DFT results

ferroelectric Pca2_1 ZrO$_{2}$(001) film sandwiched between Ti-terminated TiN(111) electrodes under short-circuit conditions, 8 cation planes thick, rock-salt TiN strained to fit the film, abrupt single-domain model, polarization counted from cubic fluorite, with 1/2 O removed and 1/2 F added for each outermost cation at its top interface, polarized toward the top interface
functional: LDA on r2SCAN+rVV10 geometries
remark: not checked against measurements; a band edge is near the Fermi level in r2SCAN+rVV10, so carriers may spill into the film in the reference capacitor; electrons in the film probably pin an interface's barrier in the reference capacitor
top-interface CBO shift from the stoichiometric-interface value: 0.32 eV

ferroelectric Pca2_1 HfO$_{2}$(001) film sandwiched between Ti-terminated TiN(111) electrodes under short-circuit conditions, 8 cation planes thick, rock-salt TiN strained to fit the film, abrupt single-domain model, polarization counted from cubic fluorite, with 1/2 O added and 1/2 H added for each outermost cation at its top interface, polarized toward the top interface
functional: LDA on r2SCAN+rVV10 geometries
remark: not checked against measurements
top-interface CBO shift from the stoichiometric-interface value: -0.06 eV

orthorhombic (Pca2_1) HfO$_{2}$(111) ferroelectric capacitor with Ru(0001) electrodes at zero bias, 6 cation planes thick, hcp Ru strained to fit the film, abrupt single-domain model, polarization counted from cubic fluorite, with 1/2 O added for each outermost cation at its top interface, polarized toward the top interface
functional: TASK on r2SCAN+rVV10 geometries
remark: not checked against measurements
top-interface CBO shift from the stoichiometric-interface value: 0.53 eV

ferroelectric orthorhombic (Pca2_1) Hf$_{0.5}$Zr$_{0.5}$O$_{2}$(001) sandwiched between RuAl(110) electrodes under short-circuit conditions, 8 cation planes thick, ordered alloy, CsCl-type RuAl strained to fit the film, abrupt single-domain model, polarization counted from cubic fluorite, with 1 O removed for each outermost cation at its top interface, polarized toward the top interface
functional: LDA on r2SCAN+rVV10 geometries
remark: not checked against measurements; a band edge may be pinned at the Fermi level
top-interface CBO shift from the stoichiometric-interface value: -1.14 eV